[HSE06 ΔSCF on r2SCAN+rVV10 geometries] dried amorphous SiO2, with strained, exposed Si and 1.4 free OH per nm², C atom (bonded to 2 H and 2 C) of intact adsorbed (3-aminopropyl)triethoxysilane, coverage 0.69 per nm² (remark: not checked against measurements; one small patch, and a learned potential made the glass; the surface is metastable, as it has a lower form): core-level C 1s binding-energy shift (relative to C bonded to 2 H and 2 C in gaseous APTES) = 0.87 eV
[PBEsol ΔSCF on r2SCAN+rVV10 geometries] a-Ta₂O₅ with OH coverage of 4.7 nm⁻², C atom (in CH3Al; bonded to 3 H and Al) of the adsorbed product of the step O-H* + O-AlMe2* → (O)2AlMe* + CH4 (earlier: AlMe3 monomer binds at O-H and loses Me as CH4), adsorbed at an areal density of 0.79/nm² (remark: not checked against measurements; one small patch, and a learned potential made the glass; the surface is metastable, as it has a lower form; the product may have lower forms): C 1s binding energy shift relative to C bonded to 3 H and Al in gas-phase trimethylaluminum = -1.27 eV
[PBEsol ΔSCF on r2SCAN+rVV10 geometries] Ru(0001), with a quarter layer of O in hcp hollows (2×2), C atom (bonded to H and 2 C; one of 4 alike) of intact adsorbed NiCp2, coverage 0.99 per nm² (remark: not checked against measurements; partly dissociated, with a bond stretched by over 18%): C 1s BE shift from C with 4 bonded H neighbors in CH₄ vapor (WF of the adsorbate-free surface added) = -2.13 eV
[PBEsol ΔSCF on r2SCAN+rVV10 geometries] clean (110) surface of GaAs, C atom (bonded to 3 H and N; one of 4 alike) of intact adsorbed SiMe2(NMe2)2, adsorbed at an areal density of 0.74/nm² (remark: not checked against measurements): C 1s BE shift referenced to C attached to 3 H and one N in BDMADMS vapor = -0.14 eV
[RPBE ΔSCF on r2SCAN+rVV10 geometries] bare cubic TaN(100), distorted, C atom (bonded to H and 2 C, and to Ta of the surface; C-C 1.36 to 1.47 Å, C-surface Ta 2.85 Å; one of 2 alike) of intact adsorbed MgCp2, coverage 0.65 per nm² (remark: not checked against measurements; the thin slab distorts; the surface is metastable, as it has a lower form; partly dissociated, with a bond stretched by over 18%; the slab is probably too thin, so it may be 0.4 eV off): core-level C 1s binding-energy shift (relative to C bonded to H, 2 C and Mg in gaseous MgCp2, after adding the adsorbate-free surface's work function) = -2.21 eV
[HSE06 ΔSCF on r2SCAN+rVV10 geometries] a-HfO₂ with OH coverage of 6.7 nm⁻², C atom (bonded to 3 H and B; one of 3 alike) of intact adsorbed BMe3, adsorbed at an areal density of 0.84/nm² (remark: not checked against measurements; one small patch, and a learned potential made the glass): core-level C 1s binding-energy shift (relative to C bonded to 3 H and B in gaseous BMe3) = -2.43 eV
[HSE06 ΔSCF on r2SCAN+rVV10 geometries] (2×2) adatom and rest-atom reconstruction of bare Si(111), C atom (in C2H6Ga; bonded to 3 H and Ga; one of 2 alike) of reacted GaMe3 (split into C2H6Ga (on Si) and CH3 (on Si)), adsorbed at an areal density of 0.65/nm² (remark: not checked against measurements; the real surface's full reconstruction is left out; other products may be lower): C 1s core-level shift relative to C bonded to 3 H and Ga in gas-phase GaMe3 = -0.91 eV
[HSE06 ΔSCF on r2SCAN+rVV10 geometries] clean β-Si₃N₄(0001) slab, C atom (bonded to 3 H and N; C-N 1.48 Å; one of 4 alike) of intact adsorbed ZrCp(NMe2)3, adsorbed at an areal density of 0.67/nm² (remark: not checked against measurements; the surface is metastable, as it has a lower form; partly dissociated, with a bond stretched by over 18%): C 1s core-level shift relative to C bonded to 3 H and N in gas-phase ZrCp(NMe2)3 = -0.11 eV